First-principles data

formula	system	functional	⁶⁹Ga quadrupole coupling constant [MHz]	spin density integrated over the atom's Voronoi cell [electrons]
wurtzite gallium(III) nitride	pair made of manganese incorporated on the gallium sublattice and calcium incorporated on the gallium sublattice, charge +1, spin 1, about Cs symmetry, nucleus: Ga with 4 N at 1.92 to 2.02 Å, 3.17 Å from the atom with the most spin, mean of 2 alike	PBEsol on HSE06 geometries	21.9	0.010